Simulation summary

formula, space group, system, method, remark, lattice thermal conductivity within one 100 nm grain (a) [W/(m K)], lattice thermal conductivity within one 100 nm grain (b) [W/(m K)], lattice thermal conductivity within one 100 nm grain (c) [W/(m K)]
Mg2CoV2O8, Cmce, at 300 K, r²SCAN+U, -, 5.8, 4.3, 5.2
monoclinic Al2BaP2, No. 14, at T = 300 K, r²SCAN, -, 1.5, 2.0, 2.1
orthorhombic SrBaGeO4, No. 19, at T = 300 K, r²SCAN, -, 1.1, 1.1, 1.0
monoclinic In3MnMg2S8, No. 12, at T = 300 K, r²SCAN, -, 2.1, 2.7, 2.3
tetragonal CrMgSe2, No. 123, at T = 600 K, r²SCAN, "metallic, and in good metals electrons carry most of the heat; the lattice part leaves out scattering by electrons, so may be too high", 2.5, 2.5, 2.0
MgHgSe2, Cm, at 300 K, r²SCAN+rVV10, -, 0.94, 0.86, 0.83
tetragonal FeOF, No. 84, at T = 300 K, r²SCAN+U, -, 4.6, 4.6, 9.1
NiSiF6, R-3, at 300 K, r²SCAN+U, -, 5.8, 5.8, 7.7
tetragonal Zn2HgMgS4, No. 121, at T = 300 K, r²SCAN, -, 2.2, 2.2, 1.6
Ca5MgSe6, C2/m, at 300 K, r²SCAN+rVV10, -, 4.3, 3.8, 4.3
monoclinic PtCu2Ho2Ba3O10, No. 12, at T = 300 K, r²SCAN, -, 2.6, 3.0, 2.6
LiB6C, Amm2, at 300 K, r²SCAN, -, 22, 13, 21